Calculations on AcUHfO6 [P-31c] with r2SCAN+U yield a spacing between the uppermost valence band and the next one of like spin of 0.00 eV and an absolute energy difference between the majority- and minority-spin VBMs of 1.27 eV. With r2SCAN+rVV10, we obtain for TlAuUS3 [Cmcm] a spacing between the uppermost valence band and the next one of like spin of 0.00 eV. Calculations on MnTh2Se5 [C2/c] with r2SCAN+rVV10 yield a spacing between the uppermost valence band and the next one of like spin of 0.34 eV. Calculations on RbOsO3 [P63/mmc] with DFT (r2SCAN) yield a spacing between the uppermost valence band and the next one of like spin of 0.00 eV. With DFT (r2SCAN), we obtain for Na2MnSn2S6 [C2/m] a spacing between the uppermost valence band and the next one of like spin of 0.16 eV. With r2SCAN+U, we obtain for ZnMo2O4 [P1] a spacing between the uppermost valence band and the next one of like spin of 0.01 eV. Calculations on AlVW2O8 [P2/c] with r2SCAN+U yield a spacing between the uppermost valence band and the next one of like spin of 0.04 eV. Calculations on Cs2ReF7 [C2/c] with DFT (r2SCAN) yield a spacing between the uppermost valence band and the next one of like spin of 0.00 eV and an absolute energy difference between the majority- and minority-spin VBMs of 2.53 eV.